DFT results

- tetragonal Ba2Pt3PdZn4 (space group P-4m2, #115), neutral zinc vacancy (site 1 of 3), simulation box of 30 atoms: r²SCAN DOS near EF (about ±0.4 eV) 0.279 states/eV per atom
- trigonal Sc2C (space group P-3m1, #164), silver substituting for scandium, x_Ag = 25%: r²SCAN DOS near EF (about ±0.4 eV) 0.628 states/eV per atom
- trigonal TaTi2SnSe8 (space group P3m1, #156), neutral selenium vacancy (site 2 of 8), simulation box of 36 atoms: r2SCAN+D3(BJ) DOS near EF (about ±0.4 eV) 0.353 states/eV per atom
- Ag2MnSnS4 (space group I-42m), Al substituting for Sn, 1 in 4: r²SCAN DOS near EF (about ±0.4 eV) 0.236 states/eV per atom, spin polarization ratio near the Fermi energy 70.79 %, total spin moment ms of the cell 19 μ_B, maximum local spin moment 4.309 μ_B
- AlB2-type ScB2, molybdenum substituting for scandium, substituted fraction x = 1/18: PBEsol DOS near EF (about ±0.4 eV) 0.270 states/eV per atom
- trigonal Sr3HfAl2O9 (space group P-3m1, #164): PBEsol DOS near EF (about ±0.4 eV) 0.587 states/eV per atom
- tetragonal Fe7Ni (space group I4/mmm, #139): OFR2 DOS near EF (about ±0.4 eV) 0.777 states/eV per atom, spin polarization ratio near the Fermi energy -32.46 %, maximum local spin moment 2.685 μ_B
- triclinic Y3CuAl3 (space group P-1, #2): PBEsol DOS near EF (about ±0.4 eV) 0.890 states/eV per atom
- monoclinic ZrRuSi (space group Cc, #9), neutral silicon vacancy (next to 3 Ru and 6 Zr), simulation box of 36 atoms: r2SCAN+SOC DOS near EF (about ±0.4 eV) 0.469 states/eV per atom
- hexagonal Cr3GaC2 (space group P63/mmc, #194), molybdenum substituting for chromium (6-fold site), substituted fraction x = 1/24: PBEsol DOS near EF (about ±0.4 eV) 0.956 states/eV per atom, spin polarization ratio near the Fermi energy 7.04 %, total spin moment ms of the cell 11.88 μ_B, maximum local spin moment 0.752 μ_B
- tetragonal Hf2Cu2GeSiSb2 (space group P-4m2, #115): r2SCAN+SOC DOS near EF (about ±0.4 eV) 0.217 states/eV per atom
- tetragonal SrMg2Rh2 (space group I4/mmm, #139), calcium substituting for magnesium, x_Ca = 10%: r²SCAN DOS near EF (about ±0.4 eV) 0.508 states/eV per atom
- Hf4Al3 (space group Cmmm), neutral C interstitial, 28-atom cell: r²SCAN DOS near EF (about ±0.4 eV) 0.476 states/eV per atom
- trigonal W2V2S5Te3 (space group P3m1, #156): rev-vdW-DF2 DOS near EF (about ±0.4 eV) 0.391 states/eV per atom, spin polarization ratio near the Fermi energy -19.93 %, maximum local spin moment 0.751 μ_B
- cubic MgScNi4 (space group F-43m, #216), neutral magnesium-on-nickel antisite defect, simulation box of 24 atoms: PBEsol DOS near EF (about ±0.4 eV) 0.751 states/eV per atom
- MoNi2Si3 (space group Pmc21), Fe substituting for Mo, 1 in 4: LDA DOS near EF (about ±0.4 eV) 0.347 states/eV per atom, spin polarization ratio near the Fermi energy 3.60 %, total spin moment ms of the cell 1.081 μ_B, maximum local spin moment 0.868 μ_B
- tetragonal Fe8Co7Ni (space group I4/mmm, #139): HSE06 DOS near EF (about ±0.4 eV) 0.230 states/eV per atom, spin polarization ratio near the Fermi energy -8.89 %, maximum local spin moment 3.398 μ_B
- orthorhombic Ru2PtCuAl2 (space group Cmmm, #65): HISS DOS near EF (about ±0.4 eV) 0.441 states/eV per atom
- Zr3Nb4N7 (space group Cm): r2SCAN+D3(BJ)-ATM DOS near EF (about ±0.4 eV) 0.281 states/eV per atom
- tetragonal La2Ir4AsP3 (space group P-4m2, #115), tin substituting for arsenic, substituted fraction x = 1/4: MS0 DOS near EF (about ±0.4 eV) 0.483 states/eV per atom
- rhombohedral Hf3Zr4N7 (space group R3, #146), sulfur substituting for nitrogen (site 2 of 3), substituted fraction x = 1/14: HSE06 DOS near EF (about ±0.4 eV) 0.292 states/eV per atom
- tetragonal NpS2 (space group P4/nmm, #129), antimony substituting for sulfur (5-fold site), x_Sb = 12.5%: PBEsol+SOC DOS near EF (about ±0.4 eV) 1.744 states/eV per atom, total spin moment ms of the cell 10.75 μ_B, maximum local spin moment 3.097 μ_B, max. abs. orbital moment on a single atom 3.256 μ_B
- cubic Mg6AlO8 (space group Fm-3m, #225), neutral oxygen vacancy (5-fold site), simulation box of 60 atoms: HSE06 DOS near EF (about ±0.4 eV) 0.355 states/eV per atom
- L12 TiPt3, indium substituting for platinum, x_In = 16.7%: r²SCAN (remark: doubtful: the average over energy may be far from the value at the Fermi level itself, and can even change the other way) DOS near EF (about ±0.4 eV) 0.940 states/eV per atom
- NbW2Mo5 (space group I4/mmm), neutral Mo vacancy (next to 8 Mo), 32-atom cell: WC DOS near EF (about ±0.4 eV) 0.616 states/eV per atom
- Ti5VPd3 (space group Fmm2): PBEsol DOS near EF (about ±0.4 eV) 0.941 states/eV per atom, energy relative to the composition-weighted average of Ti2Pd and V2Pd in their I4/mmm forms 7.475 meV atom⁻¹
- 2H-TaS2 (space group P63/mmc, #194), antimony substituting for sulfur, substituted fraction x = 1/16: HSE06+D3(BJ) (remark: doubtful: the cells may differ in a second way, such as a distortion that only some of them made, so their differences needn't come from the stated change) DOS near EF (about ±0.4 eV) 0.421 states/eV per atom
- monoclinic NbSi2C3 (space group Cm, #8): TM DOS near EF (about ±0.4 eV) 0.376 states/eV per atom
- tetragonal CoCuAl (space group I4mm, #107): MS1 DOS near EF (about ±0.4 eV) 0.525 states/eV per atom
- cubic Ba2WAlO6 (space group Fm-3m, #225), gallium substituting for aluminum, substituted fraction x = 1/4: r²SCAN DOS near EF (about ±0.4 eV) 0.475 states/eV per atom
- rhombohedral Y5Zr3N8 (space group R-3m, #166), hafnium substituting for zirconium, substituted fraction x = 1/6: HSE06 DOS near EF (about ±0.4 eV) 0.180 states/eV per atom
- triclinic Fe4Pt3Pd (space group P-1, #2): HSE12s DOS near EF (about ±0.4 eV) 0.301 states/eV per atom, spin polarization ratio near the Fermi energy -34.96 %, maximum local spin moment 3.597 μ_B